DFT results

Task: estimate the LDA result for monoclinic IrNiSi$_4$ (C2/m).
Answer: volume per atom 14.0 Å³/atom

Q: What does LDA give for a (0 0 1) slab of alpha-Cr (9.9 Å slab) (remark: doubtful)?
A: The near-Fermi-level density of states (DOS, window half-width ≈ 0.2 eV) is 1.216 states/eV per atom.